Simulation summary

## Hf5Pt4Sb (001) surface (space group #59)
r2SCAN+rVV10 results
surface energy: 0.5 J/m2